Simulation summary

With r2SCAN meta-GGA, we obtain for AgPtPS2 (space group P21/c) (remark: no self-trapped carrier was found) an energy gain upon hole self-trapping of 0.00 eV. With HSE06 hybrid DFT, we obtain for Hf3GeO8 (space group I-42m) a calculated E_g (direct) of 6.57 eV, a calculated energy gap including spin-orbit interaction of 6.36 eV, a density of 9.44 g/cc and a formation energy with respect to competing phases of 16 meV per atom. With r2SCAN meta-GGA, we obtain for interstitial Ni in Ge5Si11 (space group P1) an interstitial nickel binding energy of -0.70 eV, a V(host + one Ni atom) − V(host) of 4.9 Å³ and a change in the cell's net magnetic moment due to a single nickel interstitial of 0.00 μB. Calculations on Bi2SeS2 (space group R-3m) with r2SCAN+rVV10 yield a density of 6.86 g/cc, a formation energy with respect to competing phases of 42 meV per atom and an atomization energy per atom of 3.20 eV atom⁻¹. With r2SCAN meta-GGA, we obtain for Sr3Pd4As4 (102) (space group Pmmm) an E_surf of 0.9 J/m^2. With r2SCAN meta-GGA, we obtain for Ag2MgGeO4 (100) (space group I-4) an E_vac − E_VBM of 6.2 eV. Calculations on Hf6IrN4 (130) (space group Cmcm) with r2SCAN meta-GGA yield an E_surf of 1.8 J/m^2. With r2SCAN+rVV10, we obtain for YAgS2 (space group R3m) an E_f of -1.5 eV atom⁻¹.